amorphous In-Zn oxide (In:Zn = 1:2), O atom (bonded to 1 In and 3 Zn; 3.92 Å from the defect) at interstitial H (charge -1; as a hydroxyl; nearest metals Zn at 2.5 Å, Zn at 2.5 Å, In at 2.7 Å, In at 2.9 Å and Zn at 3.0 Å) by DFT (r2SCAN) (remark: such values missed their lab check; a learned potential made the glass; it may ionize in a larger cell; metals trap two of the electrons, and in HSE06 such forms are almost never as stable as charge +1; includes a lasting rearrangement of the glass; the sign means little, as η is near 1) -> oxygen-17 quadrupolar coupling C_Q -2.76 MHz, EFG tensor asymmetry 0.92
homogeneous gas reaction in which WH(O)₂Cl and AlH₃ swap ligands to yield WH₂(O)₂ and AlH₂Cl by PW6B95-D3(BJ)//ωB97X-D3(BJ) (remark: not checked against measurements) -> heat of reaction ΔH at 298 K -8.7 kJ mol⁻¹
homogeneous gas reaction in which VCl₄ and BH₃ swap ligands to yield VHCl₃ and BH₂Cl by PW6B95-D3(BJ)//ωB97X-D3(BJ) (remark: not checked against measurements) -> heat of reaction ΔH at 298 K 32.7 kJ mol⁻¹
WF6 adsorbed on Si-terminated tetragonal WSi2(112) precovered with 4.8 I per nm², 1.24 nm² cell by rev-vdW-DF2 (remark: this method missed its lab check on clean surfaces) -> adsorption energy (negative values indicate binding) -0.23 eV
beta-Ga2O3 (C2/m), Li on Ga's site next to a vacancy of O, charge 0, on the O site with 3 Ga at 1.84 to 1.94 Å and the Ga site with 4 O at 1.84 to 1.87 Å, atom: Ga with 5 O at 1.89 to 2.03 Å, 2.2 Å from the defect by PBEsol ΔSCF on r2SCAN geometries (remark: such values missed their lab check, which had only other elements) -> Ga 2p XPS chemical shift vs. the equivalent site in the defect-free crystal 0.63 eV, Ga 2p core-level binding energy shift relative to the average over Ga sites in the perfect crystal 0.56 eV
wurtzite gallium(III) nitride, S_N–Fe_Ga complex, charge +1, spin 5/2, about C3v symmetry, nucleus: S with 3 Ga at 2.26 Å and 1 Fe at 2.29 Å, part of the defect, 2.29 Å from the atom with the most spin by r2SCAN on HSE06 geometries (remark: the isotropic part lacks core polarization) -> isotropic ³³S hyperfine constant 13.3 MHz, ³³S axial hyperfine coupling constant b (where A∥ = a + 2b) 2.11 MHz
regular O atom near the interface of Si₄O₅N₂ on Si(001), 0.2 Å into the Si from interface 1, total charge +1, reaction: H in a bond of the channel → H on the interface's O by DFT (r2SCAN) (remark: one path at one site in one model; an end point may not be fully relaxed; more than one step, with one saddle converged; the reactants have a lower arrangement; only H's modes are counted; not checked against measurements) -> ZPE(TS) − ZPE(initial state), H isotope -0.115 eV, ΔZPE of the forward barrier for D -0.081 eV, ΔE_ZPE,rev (H) -0.159 eV, zero-point correction to the reverse barrier with deuterium -0.112 eV, change in reaction energy due to zero-point energy, for hydrogen 0.044 eV, reaction ZPE change, products minus reactants, with D 0.031 eV
α-quartz silicon dioxide (P3₂21), Ge_Si–Ga_Si complex, charge +1, spin 1, about C1 symmetry, nucleus: Si with 4 O at 1.58 to 1.70 Å, 3.57 Å from the atom with the most spin by hybrid DFT (HSE06) (remark: the isotropic part lacks core polarization) -> ²⁹Si isotropic hyperfine coupling constant 15.4 MHz, anisotropic HF interaction constant b for ²⁹Si (defined by A∥ = a + 2b) 0.41 MHz